Simulation summary

Compound, System, Method, min. V-F Wiberg bond order (WBO), Maximum V–F Wiberg bond index, V–O(oxo) Wiberg bond order
VOF₅³⁻ ion in water solution, "geometry: octahedral, multiplicity: 2", ωB97M-V/SMD//B3LYP-D4 with no outer waters, 0.30, 0.41, 1.79